Formula	System	Method	Bond length Cl-Al [Å]
gaseous aluminium monochloride (AlCl)	Cl atom (bonded to Al), free molecule	r2SCAN+rVV10	2.14